## BiCs4H (C2/c)
r²SCAN+rVV10 results
volume: 45 Å³ per atom

## Sr2Ba7 (P-31m)
DFT-r2SCAN results
volume: 66 Å³ per atom

## AlCu7Ca2 (P-4m2)
DFT-r2SCAN results
volume: 16 Å³ per atom

## AlPSeS3 (P1)
DFT-r2SCAN results
volume: 24 Å³ per atom

## AuLuSrSe3 (P2_1/m)
r²SCAN+rVV10 results
volume: 25 Å³ per atom

## Sn2V3Nb3 (R32)
DFT-r2SCAN results
volume: 17 Å³ per atom

## GaInZnBr4 (P2_1/m)
r²SCAN+rVV10 results
volume: 30 Å³ per atom

## Cu15Zn4In (P4/mmm)
DFT-r2SCAN results
volume: 12 Å³ per atom

## Ga2AuCa3 (Cmmm)
DFT-r2SCAN results
volume: 24 Å³ per atom

## CuPt2Mn (P4/mmm)
DFT-r2SCAN results
volume: 14 Å³ per atom

## ordered Hf0.5Ti0.5N (P6_3/mmc)
DFT-r2SCAN results
volume: 11 Å³ per atom

## InAgBr4 (P-42c)
r²SCAN+rVV10 results
volume: 33 Å³ per atom

## GaYRb2Cl6 (R-3)
r²SCAN+rVV10 results
volume: 31 Å³ per atom

## BiHf2P (P6_3/mmc)
DFT-r2SCAN results
volume: 21 Å³ per atom

## Pb2AlZr5 (I4/mcm)
DFT-r2SCAN results
volume: 22 Å³ per atom

## Rb2In2B2P4O18H2 (P-1)
DFT-r2SCAN results
volume: 12 Å³ per atom